{"compound": "Ni3GeSi2", "space_group": "Pm, no. 6", "system": "-1% strain applied along the [001] axis", "method": "LDA", "remark": "doubtful: the k-mesh, or the interpolation on it, may be too coarse", "energy relative to the unstrained cell [meV/atom]": 0.474, "uniaxial stress, positive in tension [GPa]": -1.022}
{"compound": "ScInCu2O4", "space_group": "P-3m1, no. 164", "system": "biaxial ε∥ = -0.75%, (11-20) plane", "method": "PET-OMat-S (machine-learned potential)", "energy relative to the unstrained cell [meV/atom]": 1.392, "mean in-plane stress, positive in tension [GPa]": -2.192}
{"compound": "GaBP2", "space_group": "R3m", "system": "-2% biaxial strain in the (0001) plane", "method": "PBE", "energy relative to the unstrained cell [meV/atom]": 9.815, "mean in-plane stress, positive in tension [GPa]": -5.014}
{"compound": "Si2GeO6", "space_group": "C2, no. 5", "system": "-0.75% strain applied along the [100] axis", "method": "PET-OMAD-S (machine-learned potential)", "energy relative to the unstrained cell [meV/atom]": 0.143, "uniaxial stress, positive in tension [GPa]": -0.456}
{"compound": "ordered Mg0.5Zn0.5SnO3", "space_group": "Pm, no. 6", "system": "+1% strain applied along the [010] axis", "method": "PBEsol", "energy relative to the unstrained cell [meV/atom]": 0.273, "uniaxial stress, positive in tension [GPa]": 0.818}
{"compound": "NiCoSi4", "space_group": "P4/mmm, no. 123", "system": "biaxial ε∥ = -2%, (001) plane", "method": "GFN1-xTB (tight binding)", "energy relative to the unstrained cell [meV/atom]": 2.566, "mean in-plane stress, positive in tension [GPa]": -1.711}
{"compound": "Ba2ZrTiO6", "space_group": "P4/mmm", "system": "-1% uniaxial strain along [001]", "method": "rigid-ion Morse (force field)", "energy relative to the unstrained cell [meV/atom]": 1.122, "uniaxial stress, positive in tension [GPa]": -2.633}
{"compound": "GaAl5As4Sb2", "space_group": "P1, no. 1", "system": "biaxial ε∥ = +1%, (100) plane", "method": "CHGNet 0.3.0 (machine-learned potential)", "energy relative to the unstrained cell [meV/atom]": 0.671, "mean in-plane stress, positive in tension [GPa]": 0.481}
{"compound": "ordered Mg0.25Zn0.75O", "space_group": "Cm, no. 8", "system": "biaxial ε∥ = -2.4%, (100) plane", "method": "r²SCAN", "energy relative to the unstrained cell [meV/atom]": 9.610, "mean in-plane stress, positive in tension [GPa]": -5.548}
{"compound": "Ga8PAs6Sb", "space_group": "Pmm2", "system": "+1% biaxial strain in the (001) plane", "method": "PET-OMAD-S (machine-learned potential)", "energy relative to the unstrained cell [meV/atom]": 1.390, "mean in-plane stress, positive in tension [GPa]": 0.950}
{"compound": "FeBiSc2O6", "space_group": "R3, no. 146", "system": "+4.5% biaxial strain in (11-20), no Poisson relaxation", "method": "PET-OMat-S (machine-learned potential)", "energy relative to the unstrained cell [meV/atom]": 43.65, "mean in-plane stress, positive in tension [GPa]": 10.91}
{"compound": "HgZnSSe", "space_group": "R3m", "system": "+3% biaxial strain in the (0001) plane, other dimensions held", "method": "Stillinger-Weber (force field)", "energy relative to the unstrained cell [meV/atom]": 21.50, "mean in-plane stress, positive in tension [GPa]": 4.552}
{"compound": "WNbTa2O8", "space_group": "C2/m, no. 12", "system": "biaxial ε∥ = -2.4%, (001) plane", "method": "PET-OMat-S (machine-learned potential)", "energy relative to the unstrained cell [meV/atom]": 7.157, "mean in-plane stress, positive in tension [GPa]": -3.927}
{"compound": "ordered Cd0.2Hg0.8S", "space_group": "I-4m2, no. 119", "system": "+3% strain applied along the [110] axis", "method": "PBE", "energy relative to the unstrained cell [meV/atom]": 1.824, "uniaxial stress, positive in tension [GPa]": 0.788}
{"compound": "rutile-type silica", "system": "+1.2% strain applied along the [110] axis", "method": "PBE", "energy relative to the unstrained cell [meV/atom]": 1.613, "uniaxial stress, positive in tension [GPa]": 5.784}
{"compound": "RbBr (rubidium bromide)", "space_group": "Pm-3m, no. 221", "system": "strained +6.75% in shear between [001] and [110]", "method": "PBE", "energy relative to the unstrained cell [meV/atom]": 2.718, "shear stress [GPa]": 0.352}
{"compound": "TiMoCo", "space_group": "Ima2", "system": "+1.2% biaxial strain in the (100) plane", "method": "EAM (force field)", "energy relative to the unstrained cell [meV/atom]": 3.782, "mean in-plane stress, positive in tension [GPa]": 3.364}
{"compound": "ordered MgSn0.5Si0.5O3", "space_group": "R3, no. 146", "system": "+2.25% biaxial strain in (10-10), no Poisson relaxation", "method": "PBE", "energy relative to the unstrained cell [meV/atom]": 10.40, "mean in-plane stress, positive in tension [GPa]": 7.159}
{"compound": "WS2 (tungsten disulfide)", "space_group": "P6_3/mmc, no. 194", "system": "+1.6% biaxial strain in (0001), no Poisson relaxation", "method": "GFN1-xTB (tight binding)", "energy relative to the unstrained cell [meV/atom]": 6.430, "mean in-plane stress, positive in tension [GPa]": 3.659}
{"compound": "ordered Ge0.4Si0.6", "space_group": "Cm, no. 8", "system": "biaxial ε∥ = -3%, (010) plane", "method": "Tersoff (force field)", "energy relative to the unstrained cell [meV/atom]": 23.95, "mean in-plane stress, positive in tension [GPa]": -6.303}
{"compound": "SrSnO3 (strontium stannate)", "space_group": "Imma, no. 74", "system": "uniaxial strain ∥ [100]: +2.4%, transverse dimensions constant", "method": "PBE", "remark": "doubtful", "energy relative to the unstrained cell [meV/atom]": 5.437}
{"compound": "ordered ZnS0.75Te0.25", "space_group": "Cm, no. 8", "system": "biaxial ε∥ = -3%, (001) plane", "method": "Stillinger-Weber (force field)", "energy relative to the unstrained cell [meV/atom]": 17.35, "mean in-plane stress, positive in tension [GPa]": -4.286}
{"compound": "SnAg2Au", "space_group": "Pmm2, no. 25", "system": "+1.6% biaxial strain in (010), no Poisson relaxation", "method": "PET-OMAD-S (machine-learned potential)", "energy relative to the unstrained cell [meV/atom]": 5.347, "mean in-plane stress, positive in tension [GPa]": 2.690}
{"compound": "Al3Ag", "space_group": "P4/mmm, no. 123", "system": "biaxial ε∥ = -3%, (001) plane", "method": "LDA", "energy relative to the unstrained cell [meV/atom]": 19.51, "mean in-plane stress, positive in tension [GPa]": -7.108}